When ZrBiGe2O8 (I-4m2) is calculated with r2SCAN meta-GGA, the Fermi-level density of states g(EF) in the presence of SOC is 0.19 per eV per atom. We ran r2SCAN meta-GGA on Pt6TiMg (P4/mmm) and found that its Fermi-level density of states g(EF) in the presence of SOC is 0.69 per eV per atom and its cohesive energy with SOC is 5.45 eV per atom. We ran r2SCAN meta-GGA on Pt2Sr3Si2 (Immm) and found that its Fermi-level density of states g(EF) in the presence of SOC is 0.64 per eV per atom. When Sn3AuBa3 (C2/m) is calculated with r2SCAN meta-GGA, the Fermi-level density of states g(EF) in the presence of SOC is 0.40 per eV per atom. We ran r2SCAN meta-GGA on Pt12ZnSn3 (P4/mmm) and found that its Fermi-level density of states g(EF) in the presence of SOC is 0.37 per eV per atom. When Mn2AgAu9 (P4/mmm) is calculated with r2SCAN meta-GGA, the Fermi-level density of states g(EF) in the presence of SOC is 0.36 per eV per atom. We ran r2SCAN meta-GGA on CaBi2RuO8 (P2/m) and found that its Fermi-level density of states g(EF) in the presence of SOC is 0.02 per eV per atom. When In2HfSc5 (Pbam) is calculated with r2SCAN meta-GGA, the Fermi-level density of states g(EF) in the presence of SOC is 0.69 per eV per atom. We ran r2SCAN meta-GGA on Sn7Rh2Y3 (Cmmm) and found that its Fermi-level density of states g(EF) in the presence of SOC is 0.47 per eV per atom. We ran r2SCAN meta-GGA on Cu2Au (Cmcm) and found that its Fermi-level density of states g(EF) in the presence of SOC is 0.30 per eV per atom. We ran r2SCAN meta-GGA on YPd4Au7 (P-1) and found that its Fermi-level density of states g(EF) in the presence of SOC is 0.33 per eV per atom. When BaNiSnGe2 (I4mm) is calculated with r2SCAN meta-GGA, the Fermi-level density of states g(EF) in the presence of SOC is 0.39 per eV per atom. When AuAlTe (C2/m) is calculated with r2SCAN+rVV10, the Fermi-level density of states g(EF) in the presence of SOC is 0.09 per eV per atom. When SrPtGa (Pnma) is calculated with r2SCAN meta-GGA, the Fermi-level density of states g(EF) in the presence of SOC is 0.71 per eV per atom. We ran r2SCAN meta-GGA on Y3Ir4P4 (Immm) and found that its Fermi-level density of states g(EF) in the presence of SOC is 0.26 per eV per atom and its cohesive energy with SOC is 5.93 eV per atom. When SrFe4Sb12 (Im-3) is calculated with r2SCAN meta-GGA, the Fermi-level density of states g(EF) in the presence of SOC is 0.28 per eV per atom. We ran r2SCAN meta-GGA on Pu2TeF3 (C2/m) and found that its Fermi-level density of states g(EF) in the presence of SOC is 0.67 per eV per atom. We ran r2SCAN meta-GGA on CuIrCa2N (P4/mmm) and found that its Fermi-level density of states g(EF) in the presence of SOC is 0.36 per eV per atom and its cohesive energy with SOC is 4.36 eV per atom. We ran r2SCAN meta-GGA on Sr2YPd4Sb3 (P-4m2) and found that its Fermi-level density of states g(EF) in the presence of SOC is 0.57 per eV per atom. When In4NiYb (Cmcm) is calculated with r2SCAN meta-GGA, the Fermi-level density of states g(EF) in the presence of SOC is 0.82 per eV per atom. We ran r2SCAN meta-GGA on In4Pt2Sr (Pnma) and found that its Fermi-level density of states g(EF) in the presence of SOC is 0.40 per eV per atom. We ran r2SCAN meta-GGA on IrRh3Sr2Sb4 (P-4m2) and found that its Fermi-level density of states g(EF) in the presence of SOC is 0.49 per eV per atom. We ran r2SCAN meta-GGA on AlGa2Hf (I-4m2) and found that its Fermi-level density of states g(EF) in the presence of SOC is 0.25 per eV per atom. When MnNa2Sb2S6 (C2/m) is calculated with r2SCAN meta-GGA, the Fermi-level density of states g(EF) in the presence of SOC is 0.32 per eV per atom. When Bi2PdMg6 (P-62m) is calculated with r2SCAN meta-GGA, the Fermi-level density of states g(EF) in the presence of SOC is 0.48 per eV per atom. We ran r2SCAN meta-GGA on Bi2Rh2O7 (Fd-3m) and found that its Fermi-level density of states g(EF) in the presence of SOC is 0.46 per eV per atom. We ran r2SCAN meta-GGA on Zn4Pt3Mg2 (C2/m) and found that its Fermi-level density of states g(EF) in the presence of SOC is 0.29 per eV per atom and its cohesive energy with SOC is 3.30 eV per atom. When Al2CuPtNi2Ti2 (P-4m2) is calculated with r2SCAN meta-GGA, the Fermi-level density of states g(EF) in the presence of SOC is 0.57 per eV per atom and the cohesive energy with SOC is 4.99 eV per atom. We ran r2SCAN meta-GGA on Au3La5 (P63/mcm) and found that its Fermi-level density of states g(EF) in the presence of SOC is 0.96 per eV per atom. When Bi4Y5Se (I4/m) is calculated with r2SCAN+rVV10, the Fermi-level density of states g(EF) in the presence of SOC is 0.24 per eV per atom. When Ir4NiCo (Cmc21) is calculated with r2SCAN meta-GGA, the Fermi-level density of states g(EF) in the presence of SOC is 1.10 per eV per atom and the cohesive energy with SOC is 5.76 eV per atom. When Y6Zn2Sb (Immm) is calculated with r2SCAN meta-GGA, the Fermi-level density of states g(EF) in the presence of SOC is 0.60 per eV per atom.